rev-vdW-DF2 predicts that SiH3Br on Si-terminated HfSi(210) (b < c < a setting) (remark: some starts fell apart, so it may be short-lived) has a change in zero-point vibrational energy (ZPVE) upon adsorption of -0.01 eV, a net atoms-in-molecules (AIM) charge of the adsorbate of -0.82 e, a work function shift on adsorption at 1 adsorbate per 1.07 nm² of 0.22 eV and a harmonic ν_max of the adsorbate of 2162 cm⁻¹.
rev-vdW-DF2 gives the CH3I adsorbate on a Mo/Si-terminated (110) slab of tetragonal MoSi2 a change in zero-point vibrational energy (ZPVE) upon adsorption of 0.02 eV, a net atoms-in-molecules (AIM) charge of the adsorbate of 0.04 e, a work function shift on adsorption at 1 adsorbate per 1.25 nm² of -0.51 eV and a harmonic ν_max of the adsorbate of 3101 cm⁻¹.
rev-vdW-DF2 predicts that CH3CH2CH2CH3 adsorbate on Al/Cu-terminated η2-CuAl(001) slab (axes b < c < a) has a change in zero-point vibrational energy (ZPVE) upon adsorption of -0.01 eV, a net atoms-in-molecules (AIM) charge of the adsorbate of -0.09 e, a work function shift on adsorption at 1 adsorbate per 1.23 nm² of -0.21 eV and a harmonic ν_max of the adsorbate of 3003 cm⁻¹.
rev-vdW-DF2 gives Al(N(CH3)2)I2 adsorbed on Al/Cu-terminated θ-CuAl2(101) a change in zero-point vibrational energy (ZPVE) upon adsorption of 0.02 eV, a net atoms-in-molecules (AIM) charge of the adsorbate of -0.26 e, a work function shift on adsorption at 1 adsorbate per 1.41 nm² of 0.10 eV and a harmonic ν_max of the adsorbate of 3011 cm⁻¹.
rev-vdW-DF2 gives AlF3 adsorbed on Pt(111) a change in zero-point vibrational energy (ZPVE) upon adsorption of 0.01 eV, a net atoms-in-molecules (AIM) charge of the adsorbate of -0.02 e, a work function shift on adsorption at 1 adsorbate per 1.29 nm² of 0.68 eV and a harmonic ν_max of the adsorbate of 830 cm⁻¹.
rev-vdW-DF2 gives SiClI3(ads) on CoSi2(110) with Co/Si termination a change in zero-point vibrational energy (ZPVE) upon adsorption of 0.01 eV, a net atoms-in-molecules (AIM) charge of the adsorbate of 0.07 e, a work function shift on adsorption at 1 adsorbate per 1.21 nm² of -0.59 eV and a harmonic ν_max of the adsorbate of 526 cm⁻¹.
rev-vdW-DF2 predicts that AlCpCl2 adsorbed on Al-terminated Ni2Al3(10-11) has a change in zero-point vibrational energy (ZPVE) upon adsorption of -0.02 eV, a net atoms-in-molecules (AIM) charge of the adsorbate of -1.41 e, a work function shift on adsorption at 1 adsorbate per 1.21 nm² of 0.10 eV and a harmonic ν_max of the adsorbate of 3153 cm⁻¹.
rev-vdW-DF2 predicts that AlF on the Al-terminated (100) surface of NiAl has a change in zero-point vibrational energy (ZPVE) upon adsorption of 0.05 eV, a net atoms-in-molecules (AIM) charge of the adsorbate of -0.03 e, a work function shift on adsorption at 1 adsorbate per 1.0 nm² of 0.86 eV and a harmonic ν_max of the adsorbate of 784 cm⁻¹.
rev-vdW-DF2 predicts that Ni(dmap)2 adsorbed on Ni/Si-terminated NiSi(010) (axes b < a < c) (dmap: 1-dimethylamino-2-propoxide) (remark: some starts fell apart, so it may be short-lived) has a change in zero-point vibrational energy (ZPVE) upon adsorption of -0.04 eV, a net atoms-in-molecules (AIM) charge of the adsorbate of -1.06 e, a work function shift on adsorption at 1 adsorbate per 1.73 nm² of -1.43 eV and a harmonic ν_max of the adsorbate of 3092 cm⁻¹.
rev-vdW-DF2 gives N2 adsorbed on Rh(100) a change in zero-point vibrational energy (ZPVE) upon adsorption of 0.05 eV, a net atoms-in-molecules (AIM) charge of the adsorbate of -0.71 e, a work function shift on adsorption at 1 adsorbate per 1.16 nm² of 0.07 eV and a harmonic ν_max of the adsorbate of 1317 cm⁻¹.
rev-vdW-DF2 predicts that SiBrI3* on Si-terminated TiSi2(021) (C49 phase, cell with a < c < b) (remark: some starts fell apart, so it may be short-lived) has a change in zero-point vibrational energy (ZPVE) upon adsorption of 0.01 eV, a net atoms-in-molecules (AIM) charge of the adsorbate of -0.03 e, a work function shift on adsorption at 1 adsorbate per 1.36 nm² of -0.10 eV and a harmonic ν_max of the adsorbate of 436 cm⁻¹.
rev-vdW-DF2 predicts that MoH2Cp2 adsorbed on Mo(110) (remark: an adsorbate's ring lies on the surface, and has nearly left its metal; some starts fell apart, so it may be short-lived) has a change in zero-point vibrational energy (ZPVE) upon adsorption of -0.2 eV and a net atoms-in-molecules (AIM) charge of the adsorbate of -1.45 e.